Simulation summary

At the r²SCAN level, LaMg2Sn2 [I4/mmm] shows a principal component of the electric field gradient at the lanthanum site of 4.04 ×10²¹ V/m², a La-site field-gradient asymmetry parameter of 0.00, an absolute value of the nuclear quadrupole coupling constant of lanthanum of 20.1 MHz, a highest pure quadrupole resonance frequency of lanthanum of 4.32 MHz, a principal component of the electric field gradient at the magnesium site of -0.11 ×10²¹ V/m² and a Mg-site field-gradient asymmetry parameter of 0.00.
At the r²SCAN level, rhombohedral Sc4RhAg2In [#166] shows a principal component of the electric field gradient at the rhodium site of 5.65 ×10²¹ V/m², a Rh-site field-gradient asymmetry parameter of 0.00, a principal component of the electric field gradient at the silver site of -0.31 ×10²¹ V/m², an Ag-site field-gradient asymmetry parameter of 0.00, a principal component of the electric field gradient at the indium site of -4.74 ×10²¹ V/m² and an In-site field-gradient asymmetry parameter of 0.00.
At the r²SCAN level, tetragonal NiPdGaAl [#99] shows a principal component of the electric field gradient at the nickel site of -0.06 ×10²¹ V/m², a Ni-site field-gradient asymmetry parameter of 0.00, an absolute value of the nuclear quadrupole coupling constant of nickel of 0.241 MHz, a highest pure quadrupole resonance frequency of nickel of 0.120 MHz, a principal component of the electric field gradient at the palladium site of 0.87 ×10²¹ V/m² and a Pd-site field-gradient asymmetry parameter of 0.00.
According to r²SCAN, tetragonal Mg2ZrIn4Sn [#139] has a principal component of the electric field gradient at the tin site of 2.19 ×10²¹ V/m² and a Sn-site field-gradient asymmetry parameter of 0.00.
According to r²SCAN, monoclinic AgPtF6 [#15] has a principal component of the electric field gradient at the silver site of -20.4 ×10²¹ V/m² and an Ag-site field-gradient asymmetry parameter of 0.06.
At the r²SCAN level, monoclinic Ca16Mg12Al [#8] shows a principal component of the electric field gradient at the aluminum site of 0.95 ×10²¹ V/m², an Al-site field-gradient asymmetry parameter of 0.96, an absolute value of the nuclear quadrupole coupling constant of aluminum of 3.37 MHz and a highest pure quadrupole resonance frequency of aluminum of 0.896 MHz.
At the r²SCAN level, tetragonal Rh2ZrAl [#139] shows a principal component of the electric field gradient at the rhodium site of 0.58 ×10²¹ V/m², a Rh-site field-gradient asymmetry parameter of 0.00, a principal component of the electric field gradient at the zirconium site of -0.11 ×10²¹ V/m², a Zr-site field-gradient asymmetry parameter of 0.00, an absolute value of the nuclear quadrupole coupling constant of zirconium of 0.483 MHz and a highest pure quadrupole resonance frequency of zirconium of 0.145 MHz.
At the r²SCAN level, monoclinic Sr2PdGaN [#11] shows a principal component of the electric field gradient at the gallium site of -14.5 ×10²¹ V/m², a Ga-site field-gradient asymmetry parameter of 0.95, an absolute value of the nuclear quadrupole coupling constant of gallium of 59.9 MHz, a highest pure quadrupole resonance frequency of gallium of 34.1 MHz, a principal component of the electric field gradient at the nitrogen site of 2.14 ×10²¹ V/m² and a N-site field-gradient asymmetry parameter of 0.42.